Simulation summary

Ni1 Pt1 Si2 (space group P2_1/m, #11)
functional: PBEsol
elastic Debye temperature: 412.1 K

Al4N3P (space group P3m1)
functional: PBEsol
elastic Debye temperature: 701.5 K

Ga3AlPSb3 (space group P3m1)
functional: PBEsol
elastic Debye temperature: 286.7 K

Cs1 F5 Rb4 (space group C2/m, #12)
functional: PBEsol
elastic Debye temperature: 211.6 K

La4SiP2Se (space group P-1)
functional: PET-MAD-S 1.6 (machine-learned potential)
elastic Debye temperature: 286.7 K

Hf2Zr2Nb3N7 (space group C2/m)
functional: PBEsol
elastic Debye temperature: 584.0 K

Cd2Zn2S3Se (space group R3m)
functional: PBEsol
elastic Debye temperature: 255.4 K

Cu2 Ru1 Ta1 (space group I4/mmm, #139)
functional: PBEsol
elastic Debye temperature: 347.0 K

Ag4 Ge1 Mg2 Se8 Sn1 (space group C2, #5)
functional: PET-MAD-S 1.6 (machine-learned potential)
elastic Debye temperature: 172.8 K

Hg1 Mg1 Pb2 S2 Se2 (space group P2/m, #10)
functional: MACE-MPA-0 (machine-learned potential)
elastic Debye temperature: 190.7 K

C3 Ge4 Si1 (space group I-42m, #121)
functional: r2SCAN
elastic Debye temperature: 643.8 K

Ag2 Au1 In1 (space group P-3m1, #164)
functional: PBEsol
elastic Debye temperature: 164.9 K

La3 Mo1 N6 W2 (space group C2/m, #12)
functional: r2SCAN
elastic Debye temperature: 491.5 K

Mo1 Ni2 (space group Cmcm, #63)
functional: PBEsol
elastic Debye temperature: 454.9 K

Al1 Ga1 Te5 (space group I-4, #82)
functional: HSE06
elastic Debye temperature: 180.1 K

TiTa2Ge6 (space group C222)
functional: PBEsol
elastic Debye temperature: 447.6 K

Ti2Nb2CN3 (space group C2/m)
functional: PBEsol
elastic Debye temperature: 781.2 K

Cs3Rb2CuBiSb (space group R3m)
functional: HSE06
elastic Debye temperature: 108.9 K

SiC3O8 (space group C2)
functional: SevenNet-0 (machine-learned potential)
elastic Debye temperature: 667.1 K

lanthanum orthoantimonate (LaSbO4) (space group C2/c, #15)
functional: PBEsol
elastic Debye temperature: 430.5 K

Pt4 Sr4 Y1 (space group C2/m, #12)
functional: PET-OMAD-S (machine-learned potential)
remark: doubtful: it relaxed to a cell whose proportions differ from the given one's by over 8%
elastic Debye temperature: 172.7 K

Hf1 Ir2 W2 Zr1 (space group Imm2, #44)
functional: MACE-MPA-0 (machine-learned potential)
elastic Debye temperature: 316.9 K

Au12 Cr2 Mo1 (space group I4/m, #87)
functional: PET-OMat-S (machine-learned potential)
elastic Debye temperature: 188.8 K

C1 Si8 Sn1 (space group Cm, #8)
functional: r2SCAN
elastic Debye temperature: 572.9 K